Computed values

Within r2SCAN+rVV10, Co$_{2}$FeAl(100) on LaSF(001) is found to have a minimum interfacial distance of 2.32 Å and an interface dipole of -0.376 eV.